Ag₂MgC₂O₆ (R3̄) by HSE06@PBE => calculated bandgap energy 3.13 eV
MnFe₂CoNi (Fmm2) by DFT-PBEsol => calculated bandgap energy 0.00 eV
HfAuSi₂ (P4/nmm) by BLYP => ΔHf -0.13 eV/atom
In₃TeS₂ (P3̄m1) by PET-MAD-S 1.6 (machine-learned potential) (remark: doubtful: it includes the strain energy of another functional's geometry) => ΔHf -0.51 eV/atom
Ta₂Se₅ (Pmmn), -3% biaxial strain parallel to (001) by HSE06+D3 => electron effective mass m* 0.35 m_e
Sn₆H₁₆O₄P₂ (P1̄), +0.75% biaxial strain parallel to (100) by rVV10 (remark: doubtful: it relaxed to a cell whose proportions differ from the given one's by over 8%) => electron effective mass m* 0.53 m_e
Ca₂RhZnO₆ (C2/m) by DFT (LDA) => D(E) averaged from about 0.2 eV below to about 0.2 eV above EF 0.704 states/eV per atom, spin polarization P close to the Fermi level -0.16 %, maximum local spin moment 0.690 Bohr magnetons
Li₂SiSeO₆ (R3) by DFT-r2SCAN => atomic volume 9.0 Å³/atom
diantimony trioxide (P4̄2₁c) by vdW-DF-cx => direction-averaged hole mass mh (harmonic mean) 1.908 m_e
Cs₃RbIr₂Cl₂Br₁₀ (Pmm2), pressure: 4 GPa by DFT-PBEsol => atomic volume 26.5 Å³/atom
Mg₄SSe₂Te (C222), -0.8% uniaxial strain parallel to [001] by DFT-PBEsol => direction-averaged hole mass mh (harmonic mean) 1.262 m_e, elastic strain energy 0.122 meV/atom, uniaxial stress (tension positive) -0.173 GPa
ruthenium(VIII) oxide (C2/c), (001) biaxial strain, ε∥ = +2%, ε⊥ = 0 by HSE06+D3 => electron effective mass m* 2.43 m_e
LaPdSn₂ (Cmcm) by DFT-r2SCAN => a-axis length 4.563 Å, b-axis length 19.21 Å, cell parameter along the c axis 4.633 Å, D_calc 7.895 g/cm^3, nearest-neighbor distance averaged over all atoms 2.843 Å
EuRuAs (P4/nmm) by LDA (VWN) => magnetic moment per atom 2.38 Bohr magnetons per atom
La₃Te₄ (R3̄m) by r²SCAN+rVV10 => calculated bandgap energy 0.00 eV
Ti₂MnIr₂PdAl₂ (P4̄m2) by mBEEF (remark: doubtful: it includes the strain energy of another functional's geometry) => ΔHf -0.94 eV/atom
Cs₂RbNbOF₅ (I4mm) by DFT-r2SCAN => atomic volume 20.8 Å³/atom
CoPt₃Ni₄ (Imm2), +2% biaxial strain parallel to (100) by DFT-HSE06 => calculated bandgap energy 0.00 eV
RbCO (I4/mmm) by DFT-PBEsol => atomic volume 18.1 Å³/atom
C15 PuNi2 (Fd-3m) by HSEsol => magnetic moment per atom 1.67 Bohr magnetons per atom
Y₂Ag₂ZrSnS₈ (C2/m) by DFT-PBEsol => ΔHf -1.21 eV/atom
Mo₂Ag₂CuAl₃ (P4mm) by DFT-HSE06 => B0 147 GPa
B8 barium monoxide, pressure: 4 GPa by DFT-r2SCAN => electron effective mass m* 0.53 m_e; vs measured: BaO (phase not stated) at ambient pressure: electron mass 0.59 m_e (600 K, Hall mobility)
CrCu₃ (Pmmn) by DFT-PBEsol (remark: not the ground state) => D(E) averaged from about 0.2 eV below to about 0.2 eV above EF 0.728 states/eV per atom, spin polarization P close to the Fermi level 30.58 %, maximum local spin moment 3.004 Bohr magnetons